Computed values

Compound  Case  Method  Remark  Result
amorphous-phase CaMgSi₂O₆  one triplet O2 molecule, at one cell's bottleneck, in a ring of 2 Ca, 1 Mg, 4 Si and 7 O atoms, centred 2.2 Å from the nearest atom of the undisturbed glass, closest contact O to O 2.40 Å  rev-vdW-DF2 on r2SCAN+rVV10 geometries  not checked against measurements; a learned potential made the glass; bonds of the glass change; the search can miss sites where the gas takes an electron or reacts  barrier to permeation (highest point of the easiest path through the glass, relative to the free gas) 1.43 eV; barrier to diffusion (highest point of the easiest path through the glass, relative to the lowest site) 1.64 eV
amorphous-phase MgAl₂O₄  one triplet O2 molecule, at one cell's bottleneck, in a ring of 5 Al and 5 O atoms, centred 1.21 Å from the nearest atom of the undisturbed glass, closest contact O to Al 2.15 Å  r2SCAN+rVV10  not checked against measurements; a learned potential made the glass; bonds of the glass change; the search can miss sites where the gas takes an electron or reacts; for the intact gas, which may also react with the glass; the gas is partly an ion, which semilocal DFT favours; a lower path may be missing  barrier to permeation (highest point of the easiest path through the glass, relative to the free gas) 3.05 eV; barrier to diffusion (highest point of the easiest path through the glass, relative to the lowest site) 2.78 eV; zero-point correction to the barrier to permeation 0.05 eV
amorphous GeO2  one NH3 molecule  rev-vdW-DF2 on r2SCAN+rVV10 geometries  not checked against measurements; a learned potential made the glass; in some cells a lower path may be missing, or one of the path's saddles is unconfirmed, so the barrier may be too low  barrier to permeation (highest point of the easiest path through the glass, relative to the free gas, median over 5 cells) 0.14 eV; barrier to diffusion (highest point of the easiest path through the glass, relative to the lowest site, median over 5 cells) 1.42 eV
a-SiOₓ (x = 1.5, Si₄₄O₆₆ model)  one N2 molecule  rev-vdW-DF2 on r2SCAN+rVV10 geometries  not checked against measurements; the glass is a bond-switching model; in some cells the top is approximate, as no saddle converged  barrier to permeation (highest point of the easiest path through the glass, relative to the free gas, median over 5 cells) 1.03 eV